DFT results

Task: estimate the r2SCAN+U+rVV10 result for MnV2O4 (I41/amd).
Answer: net moment 0.1 μB per atom
Experiment gives MnV2O4 (spinel, Fd-3m) a saturation moment per atom of 0.3 μB.